When PbSi2C3 [I-4m2] is calculated with PET-OMat-S (machine-learned potential) (remark: without LO-TO splitting), the highest zone-center phonon is 733 cm-1.